Calculated properties

Formula & Functional & Remark & Ea from the adsorbed reactant [eV] \\
\hline
CH2C(C)CC(a) → CH2CCC(a) + C(a) on the ruthenium (0001) surface & optB88-vdW//rev-vdW-DF2 & the same calculation in rev-vdW-DF2 missed its lab check & 1.22 \\